FePtCu2 in I-4m2 / GGA-PBEsol / density of states N(E) averaged over approximately E_F ± 0.4 eV: 0.707 states/eV per atom / spin polarization ratio near the Fermi energy: -56.74 % / max. atomic spin moment m_s: 2.948 μB
Ta5Ti3C8 in C222, neutral Ti vacancy (site 2 of 2), 32-atom cell / GGA-PBEsol / density of states N(E) averaged over approximately E_F ± 0.4 eV: 0.259 states/eV per atom
RuCuAl4 in I4/mmm, Co_Ru center, 1 in 4 / GGA-PBEsol / density of states N(E) averaged over approximately E_F ± 0.4 eV: 0.471 states/eV per atom
ScTaAl4 in F-43m, Sc_Al⁰ center, 24-atom cell / OFR2 / density of states N(E) averaged over approximately E_F ± 0.4 eV: 0.414 states/eV per atom
La3Ag2Al7 in R-3m / GGA-PBEsol / density of states N(E) averaged over approximately E_F ± 0.4 eV: 0.419 states/eV per atom
Hf5Al in P-62m / rMS-RPBEl / density of states N(E) averaged over approximately E_F ± 0.4 eV: 0.762 states/eV per atom
Ca2Pt3PdGe4 in P-4m2 / r2SCAN-L / density of states N(E) averaged over approximately E_F ± 0.4 eV: 0.454 states/eV per atom
Sc6CoTe2 in P-62m, Te_Sc⁰ center (13-fold site), 27-atom cell / HSE06 hybrid DFT / density of states N(E) averaged over approximately E_F ± 0.4 eV: 0.649 states/eV per atom
Y2PtNi3Si4 in P-4m2 / HISS / density of states N(E) averaged over approximately E_F ± 0.4 eV: 0.343 states/eV per atom
Fe2Mn in P-3m1 / vdW-DF2 / density of states N(E) averaged over approximately E_F ± 0.4 eV: 1.157 states/eV per atom / spin polarization ratio near the Fermi energy: 43.58 % / max. atomic spin moment m_s: 2.027 μB
manganese aluminum in Pm-3m, Li_Al center, 1 in 16 / r2SCAN meta-GGA / density of states N(E) averaged over approximately E_F ± 0.4 eV: 0.496 states/eV per atom / spin polarization ratio near the Fermi energy: -35.08 % / total magnetization of the cell: 52.33 μB / max. atomic spin moment m_s: 3.455 μB
MgRh2Ni in I-4m2, Mg_Rh⁰ center (site 1 of 2), 32-atom cell / optB86b-vdW / density of states N(E) averaged over approximately E_F ± 0.4 eV: 0.996 states/eV per atom
La8RuIrPt2 in P2/m / vdW-DF2 / density of states N(E) averaged over approximately E_F ± 0.4 eV: 1.064 states/eV per atom
Ca3Pt4Zn7 in P-1, Al_Zn center (next to 3 Pt and 5 Zn), 1 in 14 / HISS / density of states N(E) averaged over approximately E_F ± 0.4 eV: 0.311 states/eV per atom
TiPdNiAl in F-43m, neutral Ti-on-Ni antisite, 32-atom cell / DFT-LDA / density of states N(E) averaged over approximately E_F ± 0.4 eV: 0.844 states/eV per atom / total magnetization of the cell: 0.003 μB / max. atomic spin moment m_s: 0.002 μB
Sr2Cu3Ga4Ge in P-4m2, In_Ge center, 1 in 4 / r2SCAN meta-GGA / density of states N(E) averaged over approximately E_F ± 0.4 eV: 0.376 states/eV per atom
ordered Zr0.5Ti0.5N in I41/amd, Ti_Zr⁰ center, 32-atom cell / rVV10 / density of states N(E) averaged over approximately E_F ± 0.4 eV: 0.451 states/eV per atom
Co2Pt2Ni3 in R3m, Ag substituting for Ni (site 2 of 3), 8.33% Ag / r2SCAN+rVV10 / density of states N(E) averaged over approximately E_F ± 0.4 eV: 0.960 states/eV per atom / spin polarization ratio near the Fermi energy: -69.04 % / total magnetization of the cell: 25.22 μB / max. atomic spin moment m_s: 2.081 μB
La3CoAl3Sn2 in P31m, Sn_Al⁰ center, 27-atom cell / HSE06 hybrid DFT / density of states N(E) averaged over approximately E_F ± 0.4 eV: 0.307 states/eV per atom / spin polarization ratio near the Fermi energy: 20.78 % / total magnetization of the cell: 4.346 μB / max. atomic spin moment m_s: 1.812 μB
MgAg3Ga3 in R-3, neutral Mg interstitial, 28-atom cell / BEEF-vdW / density of states N(E) averaged over approximately E_F ± 0.4 eV: 0.257 states/eV per atom
ScPd2Pb in Fm-3m, Bi substituting for Pb, 12.5% Bi / r2SCAN meta-GGA / density of states N(E) averaged over approximately E_F ± 0.4 eV: 0.452 states/eV per atom
LaCo5P3 in Cmcm, As_P center (6-fold site), 1 in 12 / GGA-PBEsol / density of states N(E) averaged over approximately E_F ± 0.4 eV: 0.738 states/eV per atom
Nb6FeSn2 in P31m, Sb_Sn center, 1 in 6 / GGA-PBEsol / density of states N(E) averaged over approximately E_F ± 0.4 eV: 0.779 states/eV per atom
ZrAgZnSn in Pmmm, Sc_Zr center, 1 in 8 / r2SCAN meta-GGA / density of states N(E) averaged over approximately E_F ± 0.4 eV: 0.340 states/eV per atom